Calculated properties

monoclinic ordered Ga₀.₂₅Al₀.₇₅P₀.₇₅Sb₀.₂₅ (space group Cm) / LDA / volume: 22 Å³/atom
rhombohedral Bi₆WO₁₂ (space group R-3) / GGA-PBEsol / volume: 15 Å³/atom
NiAs-type ScTe (space group P63/mmc) / r²SCAN / lowest optical phonon at the zone centre (negative if imaginary): 119.4 cm⁻¹
monoclinic TiMo₂Zr₆N₃ (space group C2/m) / HSE06 / volume: 17 Å³/atom
A15 V3Au (space group Pm-3n) / r²SCAN / density of states within about 0.2 eV of the Fermi level: 1.627 states/eV per atom
CdZn2STe2 (space group I-4m2), +1.5% uniaxial strain along [001] / r²SCAN (remark: without LO-TO splitting) / highest zone-center phonon: 258 cm-1
rhombohedral NaBi₂TaO₆ (space group R3) / LDA (remark: doubtful) / hole mass (harmonic mean over directions): 2.808 m_e
monoclinic YLu₃O₈ (space group Cm) / GGA-PBEsol / theoretical band gap: 3.7 eV